V3Co2NiSi3 [P3m1], uniaxial strain ∥ [1-100]: +1.6%, transverse dimensions constant
functional: DFT-r2SCAN
calculated electronic band gap: 0.00 eV

wurtzite CuCl [P63mc]
functional: HSE06+D3(BJ)
calculated electronic band gap: 2.44 eV
lab value: CuCl (F-43m): band gap 3.3 eV

InGaAlN3 [Imm2], (001) in-plane biaxial strain of +2.4%
functional: HSE06@PBE
calculated electronic band gap: 2.28 eV

B1 CdSe, uniaxial [111] strain of +1.2%
functional: LDA (VWN)
calculated electronic band gap: 0.00 eV
lab value: unstrained CdSe (hexagonal, P63mc): band gap 1.74 eV

ordered Ge2.5Si0.5N4 [Pm], (100) in-plane biaxial strain of +1%
functional: HSEsol
calculated electronic band gap: 3.86 eV

h-BN [P6_3/mmc], uniaxial strain ∥ [1-100]: +1.5%, transverse dimensions constant
functional: PBE0@PBE
calculated electronic band gap: 5.48 eV
lab value: unstrained BN (hexagonal, P63/mmc): band gap 6.4 eV (approximate)

LaYO3 [P2_1/m]
functional: PBE0@PBE
calculated electronic band gap: 6.56 eV

TaNbCN [P-6m2], +1% biaxial strain in the (0001) plane
functional: DFT-PBEsol
calculated electronic band gap: 0.00 eV

Sb2Se3 [Pnma], +1.5% biaxial strain in the (100) plane, other dimensions held
functional: HSE06@PBE
calculated electronic band gap: 1.27 eV
lab value: unstrained Sb2Se3 (orthorhombic, Pnma): band gap 1.2 eV (0 K, approximate)

MnCoPt3Pd3 [P-4m2], same cell size and shape as MnCoPt3Ni3
functional: WC
calculated electronic band gap: 0.00 eV

In2TeSe, sheet, +2% uniaxial strain in its plane, at right angles to a shortest lattice vector, other dimensions held
functional: DFT-HSE06
calculated electronic band gap: 1.85 eV

zinc-blende GaP [F-43m]
functional: GW (G₀W₀@LDA)
calculated electronic band gap: 2.27 eV
lab value: band gap 2.25 eV (zincblende, indirect)